According to r2SCAN meta-GGA, Fe1 Sb3 Sm1 (space group Pbcm) has a net magnetic moment excluding 4f moments of 0.00 μB per formula unit.